Task: estimate the rev-vdW-DF2 result for the surface reaction (CH3)3CNH2(ad) → CH3C(CH2)(CH3)NH2(ad) + H(ad) on ethylbenzene-modified Ru(0001) (1.3 molecules nm⁻²) (1.59 nm² cell, PhEt: ethylbenzene) (remark: this method missed its lab check on clean surfaces' barriers; the clean surface's cell may differ in width).
Answer: energy of the transition state less that on the clean surface, both relative to the gas 0.35 eV

Task: estimate the optB88-vdW//rev-vdW-DF2 result for the reaction N2H4* → 2 NH2* on Ir(111) precovered with 1.9 hfac per nm² (1.61 nm² cell, hfac: hexafluoroacetylacetonate) (remark: the same calculation in rev-vdW-DF2 missed its lab check on clean surfaces' barriers; the barrier may be too low, as DFT didn't follow the whole path; the clean surface's cell may differ in width).
Answer: energy of the transition state less that on the clean surface, both relative to the gas -0.40 eV

Q: What does r²SCAN+rVV10//rev-vdW-DF2 give for the reaction NH3* → NH2* + H* on Rh(111) precovered with 1.3 hfac per nm² (1.57 nm² cell, hfac: hexafluoroacetylacetonate) (remark: the same calculation in rev-vdW-DF2 missed its lab check on clean surfaces' barriers; the slab's lower magnetic state isn't used; the clean surface's cell may differ in width)?
A: The energy of the transition state less that on the clean surface, both relative to the gas is -0.14 eV.